First-principles data

r²SCAN predicts that olivine GeMg$_2$O$_4$(010) (terminated by half a plane of Mg, with O beneath) has a Δz of surface Mg (positive away from the slab center) of -0.22 Å.
r2SCAN with HSE06 band edges predicts that substitutional magnesium on the sodium site (Mg$_{Na}$) in KNaNdO$_5$Ta (P4/nmm) (at the defect's most favorable μ limit) has a formation energy with the Fermi level at midgap of -0.90 eV.
r2SCAN+rVV10 gives Ca$_5$Ga$_2$Sb$_6$(110) (Pbam) (Ga-terminated, with Sb beneath, from the bulk band edges) a conduction band minimum below the vacuum level of 4.42 eV.
r²SCAN predicts that TmFe2O4 (R-3m) has a shortest Fe–O bond length of 1.96 Å and a shortest Tm–O bond length of 2.23 Å.
r2SCAN+rVV10 gives Cr$_2$SeTe$_2$ (R$\bar{3}$m) a calculated electronic band gap of a single layer of 0.62 eV, a calculated monolayer direct band gap of 1.45 eV and a calculated SOC-included band gap E$_g$ of the monolayer of 0.35 eV.
r2SCAN+rVV10 with HSE06 band edges predicts that a tellurium-on-cadmium antisite defect (Te$_{Cd}$) in CdTe$_2$Zn (R3m) (at the defect's most favorable μ limit) has a formation energy in the +2 charge state with the Fermi level at the valence band maximum of 1.05 eV, a formation energy in the +1 charge state with the Fermi level at the valence band maximum of 1.19 eV, a formation energy in the 0 charge state with the Fermi level at the valence band maximum of 1.74 eV, a formation energy in the -1 charge state with the Fermi level at the valence band maximum of 2.85 eV and a formation energy in the -2 charge state with the Fermi level at the valence band maximum of 4.08 eV.
HSE predicts that F$_4$NO$_3$RbTe(010) (P$\bar{1}$) (F-terminated, with F and O beneath, from the bulk band edges) has a conduction band minimum below the vacuum level of 3.08 eV.
r²SCAN gives PdPmTh$_2$ (Cmcm) a volume of 28.9 Å^3/atom.
r2SCAN+rVV10 with HSE06 band edges predicts that substitutional nitrogen on the selenium site (N$_{Se}$) in Cu$_2$MoSe$_4$ (P$\bar{4}$2m) (at the defect's most favorable μ limit) has a formation energy in the 0 charge state with the Fermi level at the valence band maximum of 2.59 eV and a formation energy in the -1 charge state with the Fermi level at the valence band maximum of 3.19 eV.
r²SCAN predicts that AgCa$_2$FeO$_3$Se(102) (P4/nmm) (terminated by half a plane of O, with Fe, half a plane of O and Ca beneath) has an energy of occupied surface states above the valence band maximum of 0.80 eV, an empty surface state depth below E$_C$ of 0.35 eV and a half the trace of the surface stress tensor (tensile positive) of 1.4 N/m.
r²SCAN predicts that Fe$_7$W$_6$(10$\bar{1}$1) (R$\bar{3}$m) (terminated by half a plane of Fe, with 2 Fe beneath) has a Fe magnetic moment (topmost sites, within atomic spheres) of 3.05 Bohr magnetons.
HSE gives the gallium–gold complex (Ga$_{Si}$–Au$_{Si}$) in Si a binding energy E$_b$ (E$_F$ at the VBM, positive means attraction) of 1.26 eV, a binding energy E$_b$ (E$_F$ at midgap, positive means attraction) of 0.67 eV, a binding energy E$_b$ (E$_F$ at the CBM, positive means attraction) of 0.16 eV and a binding energy E$_b$ (neutral defects, positive means attraction) of 1.24 eV.